Crystal  System  Functional  Remark  Shift in adsorption energy vs. the clean surface (positive if weaker) [eV]
CH3 on Ru(0001) with 1.3 DMBD nm⁻² preadsorbed  1.59 nm² cell, dmbd: 2,3-dimethylbutadiene  RPBE//rev-vdW-DF2  the same calculation in rev-vdW-DF2 missed its lab check on clean surfaces; the clean surface's cell may differ in width  0.15
AlH(CH3)2 adsorbed on Al-terminated θ-CuAl2(001) precovered with 2.2 Me-amd per nm²  1.83 nm² cell, Me-amd: N,N'-dimethylacetamidinate  optB88-vdW//rev-vdW-DF2  the same calculation in rev-vdW-DF2 missed its lab check on clean surfaces; the layer has a lower arrangement that the search missed; the clean surface's cell may differ in width  -0.58
Ni(dmap)2 adsorbed on Ni/Si-terminated NiSi(111) precovered with 3.9 I per nm²  1.54 nm² cell, dmap: 1-dimethylamino-2-propoxide  RPBE//rev-vdW-DF2  the same calculation in rev-vdW-DF2 missed its lab check on clean surfaces; an adsorbed state may be short-lived  1.69
N* on Rh(111) precovered with 1.3 hfac/nm²  1.57 nm² cell, hfac: hexafluoroacetylacetonate  RPBE//rev-vdW-DF2  the same calculation in rev-vdW-DF2 missed its lab check on clean surfaces; the clean surface's cell may differ in width  0.06